Calculated properties

1. TaPtAs$_{2}$Cl$_{2}$ (Pm): LDA density of states within about 0.2 eV of the Fermi energy 0.278 states/eV per atom
2. monoclinic gallia, +1.5% biaxial strain in the (010) plane, other dimensions held: GFN1-xTB (tight binding) ΔE vs. the undeformed cell 4.331 meV/atom, mean in-plane normal stress in the tension-positive convention 3.976 GPa
3. In$_{2}$GaP$_{2}$As (P3m1), on the lattice of In2GaP2Sb: r2SCAN Voigt–Reuss–Hill shear modulus 35.14 GPa, E$_{VRH}$ 85.11 GPa, stiffness matrix element C11 102.0 GPa, stiffness matrix element C12 26.75 GPa, stiffness matrix element C13 19.53 GPa
4. Pb$_{6}$SnSe$_{7}$ (R-3): PBEsol theoretical bandgap energy 0.00 eV